[DFT-r2SCAN] low-density a-InGaZnO₄ (ρ = 4.75 g/cm³), Zn atom (bonded to 4 O; to 5 O without the defect; 2.50 Å from the defect) at an O vacancy (charge 0; the missing O was bonded to 1 In, 2 Ga and 1 Zn; nearest metals Ga at 1.6 Å, In at 2.1 Å, Ga at 2.2 Å, Zn at 2.5 Å and Ga at 2.9 Å) (remark: such values missed their lab check; a learned potential made the glass): ⁶⁷Zn quadrupole coupling C_Q (eQV_zz/h) = -23.3 MHz, quadrupole asymmetry parameter η = 0.29